DFT results

Sr3Pd2Sn3 in C2/m, monoclinic, (010) face, 7.0 Å film / r²SCAN / surface energy σ 1.04 J/m²
ZrNi2Si2 in I4/mmm, tetragonal, iridium substitutional on nickel (Ir_Ni), 1 in 10 / r²SCAN+rVV10 / density of states within about 0.4 eV of the Fermi energy 0.539 states/eV per atom
211 MAX phase V2AlC, tungsten substitutional on vanadium (W_V), 1 in 16 / HSE06 / density of states within about 0.4 eV of the Fermi energy 0.386 states/eV per atom
TiCo3 in P6_3/mmc, hexagonal, (0001) face, 6.2 Å film / r²SCAN (remark: doubtful) / density of states within about 0.2 eV of the Fermi energy 0.801 states/eV per atom / spin polarization near EF -67.12 % / maximum local spin moment 1.605 μ_B
Ta2CrMn3 in R-3m, rhombohedral, zinc substitutional on manganese (Zn_Mn), 16.7% Zn / LDA / density of states within about 0.4 eV of the Fermi energy 1.183 states/eV per atom / spin polarization near EF 6.33 % / total magnetization of the cell 1.967 μ_B / maximum local spin moment 0.869 μ_B
Ca4Pt3 in R-3m, rhombohedral, (10-11) face, 8.3 Å film / r²SCAN+SOC / surface energy σ 0.92 J/m²
In4PAs2Sb in I-4, tetragonal, carbon substitutional on arsenic (C_As) (site 2 of 2), 1 in 8 / GGA-PBEsol / calculated gap between the highest occupied and lowest unoccupied levels 0.000 eV
GeS2 in I-42d, tetragonal, indium substitutional on germanium (In_Ge), 1 in 16 / MS-PBEl / maximum local spin moment 0.079 μ_B